Formula	Space group	Method	Remark	Net moment [μB/atom]
Cr₅Ir	P4/mmm	AM05	doubtful: the smearing may have much effect on the result	0.00